Computed values

Formula & Symmetry & Case & Method & Remark & ²⁹Si principal hyperfine coupling constant (smallest in magnitude) [MHz] & Intermediate-magnitude principal value of the ²⁹Si hyperfine tensor [MHz] & Largest-magnitude principal value of the ²⁹Si hyperfine tensor [MHz] \\
\hline
β-Si$_3$N$_4$ & P6$_3$/m, #176 & H–Al defect pair (H$_{i}$–Al$_{Si}$), charge -1, spin 1/2, about Cs symmetry, nucleus: Si with 4 N at 1.70 to 1.75 Å, 3.0 Å from the atom with the most spin, mean of 2 alike & HSE06 & this charge is never the stable one; the isotropic part lacks core polarization & 0.00 & 1.75 & 2.04 \\
Si & - & Zn–Zn defect pair (ZnSi–ZnSi), charge 0, spin 1, about D3d symmetry, nucleus: Si with 4 Si at 2.35 to 2.36 Å, 5.87 Å from the atom with the most spin, mean of 12 alike & HSE06 & the ground state is unsure; probably depends on the cell's size; the isotropic part lacks core polarization & 0.40 & 0.49 & -1.19 \\
zincblende SiGe & F$\bar{4}$3m, #216 & F–vacancy defect pair (F$_{i}$–V$_{Ge}$), an ordered alloy, charge -2, spin 1/2, about Cs symmetry, nucleus: Si with 1 F at 1.62 Å and 3 Si at 2.33 to 2.34 Å, part of the defect, 4.12 Å from the atom with the most spin & HSE06 & the isotropic part lacks core polarization & -0.18 & 0.29 & -1.24 \\
4H-SiC & - & F–B defect pair (FC–BC), 4H polytype, charge +1, spin 1/2, on the quasi-cubic site of C and the quasi-cubic site of C, about C1 symmetry, nucleus: Si with 3 C at 1.89 to 1.90 Å and 1 B at 1.96 Å, 6.32 Å from the atom with the most spin & HSE06 & this charge is never the stable one; the isotropic part lacks core polarization & -23.8 & -24.4 & -29.2 \\
low quartz (SiO$_2$) & - & Re-on-Si substitution (ReSi), charge -1, spin 2, about C2 symmetry, nucleus: Si with 4 O at 1.58 to 1.63 Å, 3.18 Å from the atom with the most spin, mean of 2 alike & HSE06 & the ground state is unsure; the isotropic part lacks core polarization & -5.37 & -5.86 & -7.74 \\
hafnon (HfSiO$_4$) & - & B-on-Si substitution (BSi), charge +1, spin 1, about C2v symmetry, nucleus: Si with 4 O at 1.62 to 1.63 Å, 3.53 Å from the atom with the most spin, mean of 2 alike & HSE06 & a lower, rearranged state exists; the isotropic part lacks core polarization & 0.10 & 0.86 & 0.94 \\
sinoite (Si$_2$N$_2$O) & - & Cu-on-Si substitution (CuSi), charge -2, spin 1/2, about C1 symmetry, nucleus: Si with 1 O at 1.64 Å and 3 N at 1.65 to 1.74 Å, 2.93 Å from the atom with the most spin & HSE06 & the isotropic part lacks core polarization & 4.12 & 4.33 & 5.74 \\